Computed values

Crystal; Space group; Theory; Remark; Top optical phonon [cm-1]
Bi1 O3 Sb1; Pnnm, #58; r2SCAN+rVV10; without LO-TO splitting; 825
Al1 Mg1 S4 Ti1; Imma, #74; r2SCAN; "has imaginary modes; without LO-TO splitting"; 397